First-principles data

When the (10-10) surface of CoAl2 (P-3m1) (4.8 Å film) is calculated with PBE, the average nearest-neighbour interatomic distance is 2.474 Å, the film thickness (nucleus to nucleus) is 3.595 Å and the minimum atomic pair distance r$_{min}$ is 2.329 Å.

When a two-dimensional (2D) nanosheet of ordered MoS$_{1.5}$Se$_{0.5}$ (Pm, monoclinic) (2L) is calculated with PBE+D3(BJ), the average nearest-neighbour interatomic distance is 2.420 Å, the thickness t measured between outermost atomic centres is 9.685 Å and the average layer-to-layer distance is 6.167 Å.

When the Nb$_3$V (100) surface (Pmma, orthorhombic) (8.0 Å thick layer) is calculated with PBEsol, the average nearest-neighbour interatomic distance is 2.606 Å, the film thickness (nucleus to nucleus) is 6.186 Å and the minimum atomic pair distance r$_{min}$ is 2.399 Å.

When the lanthanum yttriate (11-20) surface (P3m1, trigonal) (3.8 Å thick layer) is calculated with PBE, the average nearest-neighbour interatomic distance is 2.176 Å, the film thickness (nucleus to nucleus) is 2.515 Å and the minimum atomic pair distance r$_{min}$ is 2.144 Å.

We ran PBEsol on the NiTe$_2$Zn (10-10) surface (P-3m1, trigonal) (7.3 Å thick layer) and found that its average nearest-neighbour interatomic distance is 2.626 Å, its film thickness (nucleus to nucleus) is 6.126 Å and its minimum atomic pair distance r$_{min}$ is 2.581 Å.

When the AuPdZn$_2$ (110) surface (Fm-3m, cubic) (4.4 Å thick layer) is calculated with PBE, the average nearest-neighbour interatomic distance is 2.697 Å, the film thickness (nucleus to nucleus) is 2.411 Å and the minimum atomic pair distance r$_{min}$ is 2.680 Å.

When the (100) surface of LaAgAl3 (I4mm) (10.9 Å film) is calculated with PBE, the average nearest-neighbour interatomic distance is 2.747 Å, the film thickness (nucleus to nucleus) is 8.974 Å and the minimum atomic pair distance r$_{min}$ is 2.545 Å.

We ran PBE on the tin(IV) oxide (0001) surface (P3$_2$21, trigonal) (10.6 Å thick layer) and found that its average nearest-neighbour interatomic distance is 1.961 Å, its film thickness (nucleus to nucleus) is 8.198 Å and its minimum atomic pair distance r$_{min}$ is 1.936 Å.